Computed values

When La₆Hf₂Sc in No. 71 is calculated with r2SCAN meta-GGA, the mean distance from Hf to its 12 nearest neighbours is 3.499 Å.